Relaxed structures from a DFT study of Ge on Si's site near the interface of SiO2 on Si0.75Ge0.25(110) strained to Si

They can include metastable forms and reference structures, such as a clean host or a free molecule. Learned potentials proposed many of the starting structures, and made any amorphous part.

A periodic cell (Ge25H6O73Si127, charge -2), relaxed in r2SCAN:
231
Lattice="10.8886 0 0 0 11.5491 0 -0.1192 0.8476 31.2664" pbc="T T T"
Si 1.472 0.314 0.628
Si 1.49 4.095 0.562
Si 7.948 6.067 0.636
Si 7.909 2.155 0.653
Si 2.847 6.032 0.692
Si 1.445 7.894 0.657
Si 2.71 9.875 0.71
Si 2.876 2.196 0.785
Si 6.657 4.128 0.846
Si 6.694 8.027 0.847
Si 8.057 9.926 0.815
Si 6.611 0.205 0.86
Si 10.87 0.292 2.503
Si 9.474 2.191 2.456
Si -0.007 4.108 2.452
Si 9.473 6.014 2.467
Ge -0.006 7.941 2.569
Si 9.518 9.913 2.622
Si 4.008 6.043 2.722
Si 3.968 9.896 2.693
Si 5.327 0.239 2.787
Si 4.023 2.171 2.791
Ge 5.378 4.114 2.819
Ge 5.376 7.988 2.796
Si 1.214 0.261 4.531
Si 8.148 2.18 4.467
Si 1.261 4.157 4.488
Si 8.181 6.037 4.506
Si 6.769 0.283 4.617
Ge 2.586 2.191 4.646
Si 2.645 6.038 4.615
Si 1.271 7.925 4.611
Ge 2.618 9.887 4.633
Ge 8.164 9.891 4.609
Si 6.844 4.117 4.665
Si 6.802 7.932 4.676
Si 10.836 0.235 6.507
Ge 9.459 2.169 6.485
Ge 10.858 4.154 6.502
Si 4.07 6.036 6.499
Si 9.474 6.082 6.467
Si 10.847 7.966 6.547
Si 5.443 0.247 6.564
Ge 4.065 2.208 6.59
Si 5.461 4.142 6.561
Si 5.416 7.963 6.573
Si 4.066 9.892 6.561
Si 9.501 9.881 6.585
Ge 8.108 6.06 8.429
Ge 1.332 0.269 8.467
Si 6.781 0.263 8.49
Si 2.693 2.221 8.534
Si 8.115 2.19 8.474
Si 1.322 4.104 8.476
Si 6.762 4.101 8.491
Ge 2.705 6.048 8.472
Si 1.326 8.003 8.469
Si 6.737 8.016 8.521
Si 2.729 9.877 8.498
Si 8.14 9.898 8.504
Si 9.49 2.19 10.383
Si -0.013 4.082 10.409
Si 4.075 6.096 10.436
Ge 9.551 6.069 10.405
Si 0.019 8.025 10.435
Si 9.518 9.906 10.408
Si -0.032 11.826 10.436
Ge 5.401 11.818 10.444
Si 4.006 2.202 10.459
Ge 5.406 4.125 10.46
Si 5.423 7.993 10.477
Si 4.031 9.867 10.452
Si 8.133 2.198 12.307
Si 1.321 4.114 12.348
Si 2.681 2.195 12.394
Si 6.782 4.105 12.412
Ge 2.68 6.074 12.36
Ge 8.136 6.063 12.389
Si 1.303 8.025 12.399
Si 6.736 7.994 12.427
Si 2.713 9.896 12.409
Ge 8.155 9.904 12.381
Si 1.352 11.81 12.351
Si 6.772 11.849 12.399
Ge 9.538 2.228 14.227
Si 4.065 2.191 14.309
Si 5.438 4.089 14.342
Si 0.014 4.168 14.294
Ge 4.105 6.077 14.332
Si 9.537 6.074 14.302
Si -0.032 7.997 14.337
Ge 0.024 11.782 14.344
Si 5.422 11.837 14.331
Si 5.43 8.047 14.393
Si 4.038 9.933 14.385
Si 9.483 9.88 14.369
Ge 8.218 2.204 16.241
Si 1.442 4.112 16.163
Ge 8.096 6.071 16.21
Si 2.771 2.183 16.259
Si 6.758 4.104 16.28
Si 2.715 6.049 16.264
Ge 1.313 8.001 16.347
Si 8.086 9.921 16.261
Si 6.762 11.838 16.26
Si 1.368 11.852 16.323
Si 6.701 8.034 16.392
Si 2.732 9.937 16.372
Si 9.685 2.306 18.136
Si 0.174 4.204 18.087
Si 9.535 5.98 18.067
Si 4.103 2.184 18.203
Si 5.411 4.122 18.223
Si 4.019 6.012 18.193
Si 10.696 8.001 18.25
Si 9.424 9.984 18.161
Si -0.006 11.812 18.238
Si 5.454 11.806 18.21
Si 5.292 7.96 18.353
Si 4.002 9.985 18.378
O 8.578 2.59 19.34
H 3.197 2.175 19.394
O 8.623 5.647 19.425
O 1.036 4.352 19.514
O 3.119 5.991 19.58
O 8.54 10.134 19.561
O 0.858 11.597 19.635
O 6.412 11.734 19.56
O 6.253 4.139 19.668
O 6.097 7.688 19.8
O 3.143 10.291 19.78
Ge 7.966 4.111 19.929
Si 1.913 5.357 20.435
Si 0.288 7.946 20.527
Si 7.432 10.875 20.462
Si 1.78 10.665 20.583
O 1.024 6.573 21.025
O 1.086 9.274 21.028
H 9.861 7.982 21.196
Si 6.117 8.205 21.319
O 6.68 9.722 21.325
O 8.089 11.91 21.522
O 8.459 3.977 21.568
O 2.504 4.534 21.69
O 4.636 8.242 22.001
O 1.969 11.486 21.963
O 6.98 7.218 22.304
O 3.115 2.122 22.611
O 4.966 4.009 22.594
Si 3.368 3.714 22.746
Si 7.717 0.862 23.007
O 6.595 2.019 23.026
Si 8.79 4.599 22.994
O 9.197 6.175 23.014
Si 2.101 0.994 23.169
Si 8.099 7.274 23.489
Si 6.099 3.434 23.613
O 10.041 3.794 23.606
Si 4.453 8.352 23.604
O 0.731 1.703 23.674
O 8.424 8.864 23.679
O 9.046 1.348 23.758
O 7.394 4.385 23.823
O 7.069 11.187 23.811
O 3.203 9.284 23.985
Si 10.242 2.313 24.229
O 4.132 6.875 24.214
O 5.821 8.955 24.249
O 2.947 4.08 24.28
Si 7.24 9.723 24.421
O 2.705 11.786 24.476
H 0.377 9.223 24.782
O 0.788 10.089 24.829
O 7.817 6.835 25.048
Si 2.389 10.275 24.974
O 5.358 3.301 25.06
Si 3.903 3.816 25.57
Si 3.609 6.71 25.745
O 10.129 2.492 25.844
O 2.003 6.967 25.835
O 7.588 9.918 25.988
O 10.281 7.139 26.107
O 9.064 4.864 26.345
O 4.003 5.251 26.324
Si 8.801 6.461 26.286
O 3.265 2.692 26.52
O 2.858 10.028 26.51
H 6.67 12.255 26.485
O 4.368 7.86 26.575
Si 0.799 7.028 26.914
Si 9.454 3.425 26.985
Si 6.764 10.893 27.007
O 5.299 10.281 27.203
Si 4.062 9.278 27.293
O 8.112 2.788 27.638
O 8.129 7.033 27.633
O 1.366 1.31 27.777
Si 2.645 2.279 27.944
O 0.878 5.744 27.862
O 0.992 8.301 27.873
O 10.461 3.59 28.241
O 7.474 10.89 28.456
O 9.861 12.032 28.55
O 2.17 3.63 28.706
O 9.675 9.433 28.707
O 3.731 1.475 28.835
Si 0.791 4.466 28.83
O 3.833 8.877 28.844
O 7.357 4.949 28.903
Si 7.427 3.351 29.001
Si 7.405 6.547 28.993
Si 0.538 12.125 28.956
O 5.902 2.841 29.068
O 5.896 7.143 29.063
Si 0.351 9.181 29.053
O 1.11 10.613 29.101
Si 8.93 10.818 29.107
Si 4.782 2.058 29.923
Si 4.747 7.981 29.854
O 8.28 2.912 30.314
O 8.294 6.977 30.285
O 0.67 1.332 30.378
O 0.557 4.889 30.366
O 0.482 8.506 30.507
O 3.761 6.974 30.649
O 8.855 10.905 30.708
O 5.507 0.9 30.778
O 5.506 8.996 30.849
H 3.521 10.741 30.823
O 3.965 3.043 30.906
H 5.574 5.018 30.984

A periodic cell (Ge25H6O73Si127), relaxed in r2SCAN:
231
Lattice="10.8886 0 0 0 11.5491 0 -0.1192 0.8476 31.2664" pbc="T T T"
Si 1.516 4.097 0.541
Si 1.495 0.326 0.607
Si 7.93 2.167 0.644
Si 7.972 6.086 0.605
Si 1.465 7.904 0.644
Si 2.865 6.041 0.676
Si 2.727 9.886 0.703
Si 2.901 2.203 0.773
Si 6.683 4.145 0.827
Si 6.718 8.044 0.825
Si 8.077 9.948 0.792
Si 6.63 0.221 0.859
Si 0.015 4.132 2.447
Si 0 0.314 2.497
Si 9.491 2.213 2.462
Si 9.49 6.036 2.452
Ge 0.012 7.961 2.563
Si 9.536 9.935 2.612
Si 4.024 6.062 2.712
Si 3.984 9.915 2.694
Si 5.342 0.258 2.786
Si 4.044 2.194 2.789
Ge 5.401 4.138 2.803
Ge 5.396 8.007 2.78
Si 1.228 0.287 4.539
Si 8.152 2.209 4.471
Si 1.274 4.176 4.486
Si 8.192 6.06 4.486
Si 6.776 0.305 4.621
Ge 2.603 2.216 4.642
Si 2.658 6.064 4.601
Si 1.287 7.959 4.608
Ge 2.634 9.916 4.635
Ge 8.177 9.919 4.595
Si 6.846 4.146 4.658
Si 6.814 7.963 4.665
Si 10.838 0.266 6.51
Ge 9.451 2.19 6.49
Ge 10.854 4.172 6.492
Si 4.065 6.064 6.506
Si 9.48 6.109 6.464
Si 10.848 8 6.549
Si 5.441 0.279 6.561
Ge 4.058 2.229 6.593
Si 5.454 4.165 6.554
Si 5.418 7.994 6.566
Si 4.064 9.92 6.567
Si 9.497 9.911 6.579
Ge 8.102 6.088 8.423
Ge 1.322 0.294 8.481
Si 6.768 0.292 8.494
Si 2.682 2.247 8.536
Si 8.105 2.215 8.479
Si 1.314 4.133 8.481
Si 6.753 4.128 8.496
Ge 2.697 6.076 8.474
Si 1.317 8.022 8.481
Si 6.726 8.033 8.524
Si 2.717 9.902 8.508
Si 8.124 9.925 8.496
Si 9.461 2.219 10.414
Si -0.039 4.116 10.409
Si 4.05 6.115 10.435
Ge 9.517 6.094 10.403
Si -0.011 8.054 10.434
Si 9.485 9.934 10.416
Ge 5.383 0.297 10.452
Si 10.828 0.303 10.453
Si 3.987 2.231 10.474
Ge 5.393 4.155 10.464
Si 5.402 8.02 10.48
Si 4.006 9.897 10.484
Ge 2.635 6.104 12.349
Si 2.651 2.221 12.405
Si 8.108 2.229 12.353
Si 1.288 4.133 12.352
Si 6.755 4.132 12.422
Ge 8.107 6.092 12.391
Si 6.714 8.03 12.437
Si 1.274 8.06 12.412
Si 2.675 9.942 12.438
Ge 8.135 9.935 12.393
Si 1.304 11.845 12.389
Si 6.748 11.872 12.413
Si 4.02 2.216 14.322
Ge 9.477 2.26 14.31
Si 5.37 4.133 14.323
Si -0.025 4.189 14.297
Ge 4.05 6.117 14.325
Si 9.502 6.101 14.316
Si 5.388 11.868 14.334
Si -0.05 8.017 14.368
Si 5.386 8.074 14.391
Si 9.46 9.899 14.382
Si 3.998 9.966 14.416
Ge -0.019 11.821 14.395
Si 1.412 4.145 16.158
Ge 8.06 6.102 16.211
Si 2.74 2.215 16.286
Ge 8.066 2.29 16.287
Si 6.64 4.188 16.276
Si 2.705 6.067 16.278
Si 8.052 9.935 16.263
Si 6.72 11.856 16.271
Ge 1.303 8.018 16.37
Si 6.659 8.046 16.375
Si 2.695 9.977 16.425
Si 1.322 11.9 16.387
Si 0.125 4.313 18.053
Si 9.477 6.077 18.096
Si 4.075 2.193 18.234
Si 9.389 2.672 18.232
Si 3.984 6.009 18.241
Si 9.378 9.917 18.171
Si 5.439 11.821 18.232
Si 5.39 4.128 18.29
Si 10.706 8.014 18.28
Si 5.282 7.941 18.356
Si 4.04 9.969 18.416
Si 0.018 11.639 18.361
O 9.994 1.331 18.937
H 3.152 2.159 19.409
O 8.555 5.746 19.426
O 1.023 4.306 19.451
O 8.484 10.069 19.55
O 6.458 11.786 19.531
O 6.339 4.069 19.641
O 3.014 6.037 19.575
O 1.003 11.279 19.593
Ge 8.108 4.037 19.736
O 6.09 7.689 19.784
O 3.313 10.198 19.892
Si 1.855 5.303 20.428
Si 7.418 10.866 20.457
Si 0.299 7.898 20.58
Si 1.914 10.497 20.666
O 0.885 6.446 21.027
O 1.276 9.082 21.104
H 9.872 8.072 21.22
Si 6.098 8.199 21.312
O 6.615 9.736 21.295
O 8.634 3.846 21.391
O 8.11 11.886 21.501
O 2.473 4.464 21.646
O 4.621 8.215 21.995
O 1.978 11.397 21.993
O 6.975 7.21 22.265
O 4.933 3.941 22.503
O 3.084 2.063 22.574
Si 3.346 3.652 22.709
Si 8.825 4.534 22.828
O 9.193 6.124 22.871
Si 7.714 0.823 22.994
O 6.567 1.954 22.977
Si 2.088 0.944 23.177
Si 8.121 7.212 23.426
Si 6.093 3.399 23.509
O 0.707 1.649 23.643
O 10.036 3.764 23.563
O 7.392 4.355 23.597
Si 4.462 8.327 23.604
O 8.445 8.804 23.646
O 9.021 1.336 23.758
O 7.092 11.126 23.78
O 3.23 9.276 23.993
Si 10.233 2.291 24.204
O 2.957 4.031 24.246
O 4.128 6.852 24.206
O 5.845 8.904 24.235
Si 7.27 9.666 24.398
O 2.696 11.769 24.497
H 0.396 9.18 24.794
O 0.802 10.048 24.838
O 5.397 3.324 24.985
O 7.865 6.751 24.982
Si 2.4 10.25 24.986
Si 3.938 3.794 25.526
Si 3.619 6.687 25.739
O 10.149 2.472 25.821
O 2.017 6.953 25.841
O 7.618 9.873 25.966
O 10.298 7.12 26.095
O 9.089 4.835 26.343
O 4.012 5.221 26.297
Si 8.824 6.426 26.25
H 6.688 12.217 26.424
O 3.334 2.665 26.498
O 2.875 10.006 26.52
O 4.386 7.828 26.576
Si 0.808 7.018 26.912
Si 9.484 3.397 26.971
Si 6.792 10.864 26.968
O 5.332 10.246 27.189
Si 4.087 9.254 27.282
O 8.143 2.769 27.643
O 8.131 7.013 27.589
O 1.412 1.301 27.765
Si 2.69 2.275 27.917
O 0.881 5.741 27.871
O 0.998 8.291 27.877
O 10.498 3.556 28.227
O 7.5 10.903 28.422
O 9.896 12.038 28.533
O 2.207 3.627 28.678
O 9.688 9.438 28.711
O 3.763 1.48 28.838
Si 0.818 4.446 28.81
O 3.855 8.866 28.84
O 7.404 4.946 28.922
Si 0.572 12.125 28.937
Si 7.468 3.347 28.998
Si 7.438 6.546 28.967
Si 0.364 9.183 29.046
O 5.942 2.847 29.087
O 5.929 7.138 29.07
O 1.131 10.611 29.108
Si 8.95 10.834 29.081
Si 4.776 7.98 29.842
Si 4.809 2.066 29.919
O 8.319 2.911 30.322
O 8.327 6.991 30.265
O 0.695 1.336 30.367
O 0.582 4.857 30.358
O 0.486 8.518 30.514
O 3.799 6.976 30.66
O 8.865 10.938 30.688
O 5.521 0.908 30.793
O 5.523 9.006 30.843
H 3.56 10.75 30.835
O 3.997 3.053 30.912
H 5.586 5.027 30.979

A periodic cell (Ge25H6O73Si127, charge -1, net moment 1 μB), relaxed in r2SCAN:
231
Lattice="10.8886 0 0 0 11.5491 0 -0.1192 0.8476 31.2664" pbc="T T T"
Si 1.479 0.317 0.624
Si 7.916 2.157 0.649
Si 1.5 4.096 0.557
Si 7.953 6.072 0.634
Si 2.854 6.035 0.686
Si 1.451 7.896 0.656
Si 2.715 9.877 0.709
Si 2.884 2.197 0.782
Si 6.665 4.131 0.843
Si 6.701 8.031 0.843
Si 8.064 9.931 0.811
Si 6.618 0.207 0.86
Si 10.877 0.295 2.505
Si 9.481 2.195 2.458
Si 0.003 4.112 2.456
Si 9.48 6.017 2.466
Ge 0.001 7.943 2.571
Si 9.525 9.916 2.623
Si 4.015 6.044 2.718
Si 3.974 9.898 2.696
Si 5.332 0.24 2.787
Si 4.03 2.174 2.793
Ge 5.385 4.116 2.816
Ge 5.383 7.99 2.794
Si 1.223 0.262 4.537
Si 8.148 2.184 4.466
Si 1.269 4.154 4.49
Si 8.186 6.037 4.498
Si 6.772 0.283 4.618
Ge 2.595 2.191 4.649
Si 2.652 6.039 4.609
Si 1.28 7.931 4.611
Ge 2.627 9.89 4.636
Ge 8.169 9.894 4.606
Si 6.845 4.121 4.663
Si 6.808 7.936 4.673
Si 10.839 0.237 6.507
Ge 9.458 2.166 6.48
Ge 10.857 4.149 6.498
Si 4.07 6.037 6.502
Si 9.48 6.081 6.465
Si 10.849 7.969 6.549
Si 5.446 0.249 6.563
Ge 4.067 2.206 6.592
Si 5.46 4.141 6.56
Si 5.42 7.964 6.572
Si 4.07 9.893 6.563
Si 9.502 9.883 6.583
Ge 8.11 6.059 8.426
Ge 1.335 0.267 8.467
Si 6.781 0.262 8.489
Si 2.693 2.22 8.533
Si 8.115 2.188 8.466
Si 1.324 4.104 8.476
Si 6.764 4.1 8.493
Ge 2.706 6.048 8.473
Si 1.327 7.998 8.473
Si 6.738 8.01 8.521
Si 2.728 9.874 8.499
Si 8.139 9.896 8.5
Si 9.487 2.189 10.381
Si -0.017 4.084 10.408
Si 4.073 6.09 10.431
Ge 9.544 6.066 10.399
Si 0.014 8.022 10.433
Si 9.512 9.902 10.408
Si -0.038 11.822 10.435
Ge 5.398 11.816 10.443
Si 4.006 2.202 10.462
Ge 5.407 4.124 10.461
Si 5.422 7.989 10.476
Si 4.03 9.864 10.458
Si 8.128 2.196 12.304
Si 1.316 4.109 12.348
Si 2.677 2.192 12.394
Si 6.777 4.101 12.415
Ge 2.676 6.069 12.354
Ge 8.132 6.058 12.384
Si 1.301 8.023 12.401
Si 6.735 7.993 12.428
Si 2.707 9.897 12.412
Ge 8.152 9.902 12.38
Si 1.346 11.808 12.351
Si 6.769 11.844 12.399
Ge 9.527 2.225 14.223
Si 4.057 2.186 14.306
Si 5.431 4.083 14.344
Si 0.006 4.163 14.293
Ge 4.098 6.072 14.333
Si 9.528 6.07 14.304
Si -0.037 7.991 14.342
Ge 0.014 11.782 14.339
Si 5.417 11.835 14.327
Si 5.425 8.039 14.393
Si 4.036 9.928 14.383
Si 9.478 9.874 14.367
Ge 8.211 2.2 16.236
Si 1.433 4.107 16.166
Ge 8.085 6.065 16.207
Si 2.764 2.178 16.255
Si 6.747 4.099 16.287
Si 2.709 6.045 16.26
Ge 1.305 7.994 16.348
Si 8.078 9.916 16.258
Si 1.359 11.848 16.319
Si 6.757 11.836 16.256
Si 6.691 8.028 16.391
Si 2.721 9.931 16.368
Si 9.672 2.302 18.139
Si 0.164 4.201 18.093
Si 9.522 5.977 18.067
Si 4.094 2.179 18.204
Si 5.401 4.118 18.234
Si 4.011 6.008 18.194
Si 10.684 7.998 18.248
Si 9.413 9.982 18.162
Si -0.017 11.809 18.24
Si 5.45 11.805 18.21
Si 5.284 7.955 18.361
Si 4 9.983 18.376
O 8.552 2.59 19.327
H 3.178 2.168 19.385
O 8.599 5.646 19.413
O 1.03 4.344 19.513
O 3.093 5.998 19.566
O 8.529 10.131 19.557
O 0.855 11.592 19.627
O 6.409 11.733 19.555
O 6.241 4.135 19.677
O 6.091 7.687 19.801
O 3.134 10.289 19.767
Ge 7.955 4.11 19.938
Si 1.903 5.353 20.437
Si 0.281 7.945 20.53
Si 7.426 10.875 20.465
Si 1.777 10.664 20.582
O 1.007 6.566 21.022
O 1.086 9.27 21.019
H 9.848 7.988 21.185
Si 6.112 8.203 21.325
O 6.67 9.722 21.321
O 8.087 11.91 21.518
O 8.484 3.975 21.561
O 2.505 4.535 21.686
O 4.63 8.24 22.001
O 1.969 11.486 21.956
O 6.979 7.218 22.303
O 3.113 2.123 22.603
O 4.964 4.01 22.59
Si 3.368 3.713 22.746
Si 7.717 0.865 23.005
O 6.597 2.024 23.017
Si 8.796 4.602 22.993
O 9.197 6.18 23.008
Si 2.101 0.995 23.166
Si 8.1 7.275 23.49
Si 6.099 3.437 23.608
O 10.043 3.798 23.61
Si 4.45 8.354 23.606
O 0.73 1.704 23.667
O 8.42 8.867 23.676
O 9.047 1.352 23.753
O 7.393 4.391 23.809
O 7.068 11.19 23.808
O 3.199 9.283 23.985
Si 10.243 2.314 24.227
O 4.133 6.877 24.217
O 5.819 8.958 24.245
O 2.949 4.077 24.28
Si 7.238 9.727 24.42
O 2.704 11.785 24.471
H 0.368 9.231 24.819
O 0.786 10.094 24.833
O 7.825 6.835 25.049
Si 2.387 10.276 24.975
O 5.362 3.302 25.057
Si 3.908 3.817 25.569
Si 3.616 6.712 25.749
O 10.133 2.49 25.843
O 2.01 6.969 25.844
O 7.586 9.921 25.987
O 10.289 7.142 26.112
O 9.072 4.865 26.346
O 4.01 5.251 26.324
Si 8.81 6.462 26.285
O 3.272 2.695 26.525
O 2.858 10.028 26.511
H 6.675 12.261 26.489
O 4.376 7.862 26.579
Si 0.805 7.03 26.921
Si 9.461 3.425 26.982
Si 6.766 10.897 27.007
O 5.3 10.29 27.205
Si 4.065 9.282 27.291
O 8.119 2.791 27.639
O 8.138 7.033 27.636
O 1.374 1.312 27.784
Si 2.651 2.283 27.948
O 0.883 5.747 27.872
O 0.998 8.302 27.883
O 10.467 3.587 28.242
O 7.476 10.892 28.457
O 9.865 12.035 28.55
O 2.175 3.63 28.717
O 9.678 9.435 28.711
O 3.736 1.479 28.843
Si 0.795 4.465 28.832
O 3.839 8.882 28.846
O 7.366 4.952 28.918
Si 7.438 3.354 29.001
Si 7.416 6.551 28.994
Si 0.541 12.127 28.957
O 5.914 2.842 29.078
O 5.909 7.15 29.071
Si 0.353 9.184 29.057
O 1.112 10.616 29.113
Si 8.933 10.822 29.103
Si 4.791 2.06 29.924
Si 4.755 7.987 29.851
O 8.293 2.913 30.316
O 8.305 6.98 30.29
O 0.667 1.334 30.384
O 0.556 4.884 30.372
O 0.477 8.512 30.517
O 3.773 6.978 30.652
O 8.862 10.911 30.708
O 5.512 0.9 30.784
H 3.535 10.742 30.831
O 3.981 3.045 30.917
O 5.507 9.002 30.855
H 5.576 5.022 30.988

A periodic cell (Ge25H6O73Si127), relaxed in r2SCAN:
231
Lattice="10.8886 0 0 0 11.5491 0 -0.1192 0.8476 31.2664" pbc="T T T"
Si 1.523 4.1 0.547
Si 1.498 0.324 0.61
Si 7.933 2.17 0.649
Si 7.976 6.085 0.599
Si 1.473 7.904 0.649
Si 2.875 6.045 0.67
Si 2.733 9.886 0.707
Si 2.904 2.203 0.779
Si 6.685 4.147 0.83
Si 6.723 8.042 0.825
Si 8.085 9.943 0.793
Si 6.64 0.219 0.864
Si 0.005 0.311 2.499
Si 9.497 2.212 2.466
Si 0.023 4.131 2.453
Si 9.494 6.032 2.451
Ge 0.018 7.956 2.566
Si 9.543 9.931 2.614
Si 4.031 6.057 2.711
Si 3.991 9.911 2.697
Si 5.35 0.254 2.79
Si 4.049 2.189 2.793
Ge 5.406 4.133 2.808
Ge 5.403 8.002 2.781
Si 1.234 0.281 4.54
Si 8.158 2.204 4.476
Si 1.281 4.171 4.491
Si 8.198 6.054 4.488
Si 6.782 0.298 4.625
Ge 2.61 2.21 4.648
Si 2.665 6.057 4.604
Si 1.293 7.952 4.612
Ge 2.639 9.91 4.637
Ge 8.183 9.912 4.597
Si 6.852 4.14 4.663
Si 6.82 7.956 4.667
Si 10.842 0.257 6.51
Ge 9.457 2.182 6.496
Ge 10.86 4.163 6.497
Si 4.07 6.055 6.512
Si 9.486 6.099 6.467
Si 5.447 0.27 6.566
Ge 4.065 2.22 6.598
Si 5.46 4.157 6.56
Si 5.424 7.984 6.567
Si 10.854 7.99 6.554
Si 4.069 9.911 6.569
Si 9.503 9.901 6.581
Ge 8.108 6.076 8.427
Ge 1.328 0.284 8.477
Si 6.775 0.28 8.499
Si 2.688 2.236 8.54
Si 8.111 2.205 8.487
Si 1.319 4.122 8.487
Si 6.758 4.117 8.503
Ge 2.703 6.063 8.486
Si 1.322 8.008 8.488
Si 6.732 8.02 8.525
Si 2.721 9.89 8.509
Si 8.131 9.912 8.498
Si 10.833 0.291 10.444
Si 9.465 2.207 10.425
Si -0.032 4.104 10.417
Ge 9.517 6.077 10.412
Si -0.006 8.033 10.442
Si 9.495 9.918 10.417
Ge 5.391 0.284 10.457
Si 3.993 2.218 10.478
Ge 5.399 4.141 10.472
Si 4.053 6.1 10.452
Si 5.407 8.003 10.479
Si 4.014 9.882 10.481
Si 2.655 2.206 12.407
Si 8.113 2.218 12.371
Si 1.291 4.118 12.363
Si 6.749 4.112 12.438
Ge 2.651 6.084 12.383
Ge 8.105 6.072 12.402
Si 1.278 8.034 12.423
Si 6.721 8.018 12.432
Si 2.674 9.917 12.427
Ge 8.145 9.917 12.391
Si 1.317 11.828 12.368
Si 6.757 11.854 12.418
Si 4.011 2.183 14.332
Ge 9.494 2.244 14.326
Si -0.008 4.185 14.316
Si 9.499 6.082 14.329
Si 5.376 11.837 14.326
Si 5.375 4.097 14.351
Ge 4.084 6.109 14.362
Si -0.046 7.99 14.382
Si 5.404 8.07 14.388
Si 3.982 9.941 14.404
Si 9.47 9.88 14.379
Ge -0.021 11.801 14.355
Si 1.494 4.17 16.122
Ge 8.056 6.067 16.228
Si 2.71 2.178 16.286
Ge 8.094 2.221 16.321
Si 6.67 4.131 16.294
Si 2.775 6.081 16.343
Si 8.071 9.933 16.263
Si 6.696 11.825 16.264
Ge 1.284 7.978 16.405
Si 6.694 8.052 16.363
Si 2.653 9.959 16.403
Si 1.259 11.874 16.366
Si 0.38 4.441 18.104
Si 9.476 5.92 18.103
Si 4.043 2.181 18.228
Si 9.358 9.857 18.205
Si 5.401 11.806 18.227
Si 5.424 4.063 18.302
Si 4.127 6.032 18.298
Si 10.645 7.923 18.306
Si 5.33 8.002 18.336
Si 10.742 11.688 18.296
Si 9.357 2.085 18.363
Si 3.959 9.978 18.393
O 10.729 2.961 18.519
H 3.133 2.163 19.412
O 1.321 4.792 19.381
O 8.606 5.383 19.391
O 6.441 11.759 19.517
O 6.364 3.839 19.645
O 8.451 10.028 19.577
O 0.837 11.657 19.609
Ge 8.127 3.693 19.772
O 3.398 6.217 19.775
O 6.151 7.76 19.764
O 3.054 10.233 19.763
Si 2.116 5.594 20.527
Si 7.392 10.855 20.468
Si 0.27 7.981 20.591
Si 1.728 10.709 20.582
O 0.912 9.398 21.03
O 1.196 6.762 21.147
H 9.832 7.9 21.222
Si 6.103 8.206 21.311
O 6.592 9.757 21.343
O 8.632 3.691 21.451
O 8.094 11.908 21.478
O 2.54 4.605 21.716
O 1.992 11.519 21.937
O 4.62 8.2 21.981
O 6.977 7.202 22.25
O 3.088 2.155 22.578
O 4.978 3.977 22.554
Si 3.384 3.731 22.753
Si 8.838 4.483 22.834
O 9.181 6.08 22.815
Si 7.734 0.828 22.991
O 6.562 1.934 23.016
Si 2.118 1.008 23.166
Si 8.136 7.182 23.398
Si 6.116 3.387 23.555
O 10.074 3.781 23.596
O 7.427 4.322 23.643
Si 4.472 8.325 23.592
O 8.468 8.773 23.622
O 9.053 1.354 23.723
O 0.74 1.673 23.686
O 7.159 11.113 23.78
O 3.241 9.279 23.977
Si 10.254 2.3 24.221
O 4.143 6.854 24.209
O 5.862 8.906 24.207
O 2.992 4.075 24.296
Si 7.299 9.642 24.381
O 2.756 11.789 24.446
H 0.409 9.244 24.78
O 0.828 10.106 24.802
O 5.42 3.315 25.03
O 7.897 6.729 24.96
Si 2.429 10.282 24.956
Si 3.971 3.814 25.571
Si 3.644 6.696 25.747
O 10.138 2.456 25.838
O 2.037 6.937 25.852
O 7.636 9.831 25.954
O 10.314 7.116 26.1
Si 8.839 6.42 26.245
O 4.066 5.246 26.331
O 9.103 4.83 26.353
H 6.777 12.204 26.4
O 3.345 2.687 26.532
O 2.888 10.036 26.496
O 4.4 7.859 26.563
Si 0.825 7.012 26.917
Si 6.827 10.848 26.946
Si 9.485 3.392 26.984
O 5.344 10.283 27.148
Si 4.102 9.287 27.263
O 8.13 7.009 27.575
O 8.141 2.77 27.652
O 1.414 1.308 27.772
Si 2.691 2.28 27.941
O 0.885 5.74 27.885
O 1.023 8.291 27.874
O 10.499 3.552 28.239
O 7.513 10.867 28.411
O 9.899 12.027 28.533
O 2.205 3.627 28.708
O 9.707 9.427 28.71
Si 0.815 4.447 28.826
O 3.879 8.903 28.824
O 3.758 1.475 28.858
O 7.391 4.95 28.919
Si 0.575 12.122 28.94
Si 7.463 3.352 29.004
Si 7.437 6.551 28.957
Si 0.384 9.179 29.045
O 5.939 2.844 29.092
O 5.932 7.153 29.059
O 1.144 10.611 29.106
Si 8.96 10.817 29.079
Si 4.782 8.001 29.83
Si 4.813 2.061 29.93
O 8.318 2.92 30.326
O 8.326 6.992 30.257
O 0.692 1.33 30.372
O 0.574 4.861 30.372
O 0.504 8.516 30.513
O 3.794 7 30.641
O 8.868 10.925 30.685
O 5.531 0.903 30.798
O 5.53 9.014 30.842
H 3.565 10.749 30.838
O 4.008 3.05 30.927
H 5.586 5.03 30.984
